DFT results

tetragonal MnFe5Ni4 in P4mm, no. 99 was studied in SevenNet-l3i5 (machine-learned potential), where its compression modulus equals 182 GPa.
orthorhombic MgZn4O5 in Immm, no. 71 was studied in SevenNet-l3i5 (machine-learned potential), where its compression modulus equals 166 GPa.